First-principles data

| crystal | system | functional | remark | initial-state Bader charge of Rh (no core hole) [e] | Bader atomic charge q(Rh) in the core-hole final state, hole charge counted [e] | full span of initial-state Rh 3d5/2 XPS shifts within the set of like atoms (highest − lowest) [eV] |
|---|---|---|---|---|---|---|
| adsorbate-free Rh(111) | surface Rh atom (bonded to 9 Rh, and to Al of the adsorbate; level with the adsorbate-free surface's top heavy atom; one of 3 alike) beside the adsorbed product of the step AlMe2* → AlMe* + Me* (earlier: AlMe3 monomer dissociates at its bond to Me), coverage 1.01 per nm² | r2SCAN on r2SCAN+rVV10 geometries | the product may have lower forms | -0.46 | -0.49 | 0.07 |